DFT results

## cubic V₃Ge(110) on top of cubic Fe(110)
r²SCAN+rVV10 results
ideal work of separation (W_sep): 5.34 J m-2
shortest distance across the interface: 2.35 Å
work function difference (V₃Ge minus Fe): -1.26 eV

## anosovite-type Ta₃N₅(110) with a B2 TlCl(100) overlayer
r²SCAN+rVV10 with HSE06 band edges results
valence band lineup (TlCl measured from Ta₃N₅): 0.0983 eV
conduction band lineup (TlCl measured from Ta₃N₅): 0.129 eV

## α-Th(111)/4H SiC(0001)B interface, lattice match 2
r²SCAN+rVV10 with HSE06 band edges results
remark: this method failed a lab check: a barrier's change between two metals on one substrate
electron injection barrier: 1.01 eV
hole injection barrier: 2.13 eV

## face-centered cubic Pd(110)/cubic La₂O₃(110) interface, lattice match 2
r²SCAN+rVV10 with HSE06 band edges results
remark: this method failed a lab check: a barrier's change between two metals on one substrate
electron injection barrier: 2.34 eV
hole injection barrier: 2.57 eV

## cubic ZrC(100)/orthorhombic AlInN₂(010) [wurtzite (10-10)] interface
r²SCAN+rVV10 with HSE06 band edges results
remark: this method failed a lab check: a barrier's change between two metals on one substrate
electron injection barrier: 0.708 eV
hole injection barrier: 1.81 eV

## tetragonal Sr₄P₂O(001) on top of cubic Ge(111)
r²SCAN+rVV10 results
ideal work of separation (W_sep): 1.11 J m-2
shortest distance across the interface: 2.50 Å
dipole potential step across the interface: -2.20 eV

## MgRe on amorphous Al2O3
DFT-r2SCAN results
remark: a learned potential made the glass
vacuum work function of the separated metal slab: 3.41 eV
work of adhesion Wad for rigid separation: 1.73 J m-2

## I4/mmm Ba4As2O(001) on Fdd2 Sr3P4(110)
r²SCAN+rVV10 results
ideal work of separation (W_sep): 0.749 J m-2
shortest distance across the interface: 2.39 Å
dipole potential step across the interface: -1.14 eV

## SnSe₂/BiI₃ bilayer
HSE06 with r²SCAN's spin-orbit shift results
computed band gap Eg of BiI₃: 2.16 eV
computed band gap Eg of SnSe₂: 1.45 eV

## cubic CoGa(110) on top of cubic La₂O₃(110)
r²SCAN+rVV10 results
shortest distance across the interface: 1.93 Å
dipole potential step across the interface: 2.42 eV

## P4/mmm TiAlN2(001) [rock salt (100)] on Fm-3m PbF2(111)
r²SCAN+rVV10 results
shortest distance across the interface: 1.71 Å
dipole potential step across the interface: -0.591 eV

## Im-3m Li(110) on Pm-3m PaIr3(110), fit 3
r²SCAN+rVV10 results
ideal work of separation (W_sep): 3.01 J m-2
shortest distance across the interface: 2.47 Å
work function difference (Li minus PaIr₃): -1.28 eV

## interface between In(101) and TaN(110) (rock salt structure)
r²SCAN+rVV10 results
interfacial distance: 2.21 Å

## R-3m Ca2PI(0001) on C2/c GdNbO4(22-1)
r²SCAN+rVV10 results
ideal work of separation (W_sep): 0.615 J m-2
shortest distance across the interface: 2.40 Å
dipole potential step across the interface: 0.0553 eV

## orthorhombic perovskite NdScO₃(100) on top of tetragonal AlInP₂(112) [zincblende (110)]
r²SCAN+rVV10 results
ideal work of separation (W_sep): 1.73 J m-2
shortest distance across the interface: 1.78 Å
dipole potential step across the interface: -1.21 eV

## TiSi₂(010) (Fddd) on top of rhombohedral BiI₃(0001)
r²SCAN+rVV10 results
shortest distance across the interface: 2.78 Å
dipole potential step across the interface: -0.0501 eV

## BaSnO₃/SrZrO₃ heterojunction, (001) orientation, at the in-plane lattice constant of Ba₀.₅Pb₀.₅SnO₃
a dielectric-dependent hybrid + spin-orbit coupling results
remark: this method failed a lab check: barrier for electrons
conduction band lineup (SrZrO₃ measured from BaSnO₃): 2.78 eV

## F-43m InAs(110) on Pm-3m Ca3BiN(110)
r²SCAN+rVV10 results
ideal work of separation (W_sep): 0.694 J m-2
shortest distance across the interface: 2.83 Å
dipole potential step across the interface: 2.66 eV

## SrCa2O3 (space group P-3m1)
DFT-r2SCAN results
density: 4.02 g/cm^3
decomposition energy (negative if stable): 25 meV per atom
crystal binding energy relative to isolated atoms: 5.52 eV atom⁻¹

## AlₓGa₁₋ₓN (x = 0.5625)/GaN heterojunction, (101̄0) orientation, at the in-plane lattice constant of GaN
HSE06 + spin-orbit coupling results
remark: this method failed a lab check: barrier for holes
valence band lineup (Al₀.₅₆₂₅Ga₀.₄₃₇₅N measured from GaN): -0.337 eV

## hexagonal GaN(101̄0) with a tetragonal Zr₃GeO₈(001) overlayer
r²SCAN+rVV10 with HSE06 band edges results
valence band lineup (Zr₃GeO₈ measured from GaN): -1.98 eV
conduction band lineup (Zr₃GeO₈ measured from GaN): 0.537 eV

## P-31c Ti3O(0001) on Fm-3m MgS(100)
r²SCAN+rVV10 results
remark: this method failed a lab check: work of separation
ideal work of separation (W_sep): 1.76 J m-2

## orthorhombic PrScO₃(001) on top of cubic Mg₂Sn(110)
r²SCAN+rVV10 results
ideal work of separation (W_sep): 1.47 J m-2
shortest distance across the interface: 1.93 Å
dipole potential step across the interface: -1.63 eV

## tetragonal BaTiO₃(100) with a cubic SnTe(100) overlayer
r²SCAN+rVV10 with HSE06 band edges results
valence band lineup (SnTe measured from BaTiO₃): 3.55 eV
conduction band lineup (SnTe measured from BaTiO₃): 0.524 eV

## orthorhombic GeSe(100) with an orthorhombic SnS(100) overlayer
r²SCAN+rVV10 with HSE06 band edges results
valence band lineup (SnS measured from GeSe): 0.176 eV
conduction band lineup (SnS measured from GeSe): 0.0735 eV

## Pm-3m TlCl(110) on P63/mmc MoTe2(0001)
r²SCAN+rVV10 with HSE06 band edges results
valence band lineup (TlCl measured from MoTe₂): -0.764 eV
conduction band lineup (TlCl measured from MoTe₂): 0.293 eV

## rhombohedral Sb(0001) on top of fcc Cu(100), lattice match 4
r²SCAN+rVV10 results
ideal work of separation (W_sep): 1.41 J m-2
shortest distance across the interface: 2.48 Å
work function difference (Sb minus Cu): -0.531 eV

## hexagonal Tc(101̄0) on top of face-centered cubic Au(110)
r²SCAN+rVV10 results
ideal work of separation (W_sep): 3.26 J m-2
shortest distance across the interface: 2.61 Å
work function difference (Tc minus Au): -0.341 eV

## Im-3m Li(100) on Fd-3m SrPd2(100), fit 3
r²SCAN+rVV10 results
ideal work of separation (W_sep): 1.90 J m-2
shortest distance across the interface: 2.39 Å
work function difference (Li minus SrPd₂): -0.793 eV

## Ta₂NiBe₁₆ (space group R3m)
DFT-r2SCAN results
modulus of rigidity (G): 160 GPa
Young modulus: 358 GPa

## orthorhombic PtGe(101)/monoclinic ZnAs₂(100) interface
r²SCAN+rVV10 with HSE06 band edges results
remark: this method failed a lab check: a barrier's change between two metals on one substrate
electron injection barrier: 0.513 eV
hole injection barrier: 0.367 eV

## Bi(0001) on BiOCl(001) (matlockite structure)
r²SCAN+rVV10 results
remark: this method failed a lab check: a work of adhesion's change between two substrates
separation work: 0.290 J m-2
W_adh (upper limit 2 × metal surface energy): 0.289 J m-2
angle of contact: 94.0 degrees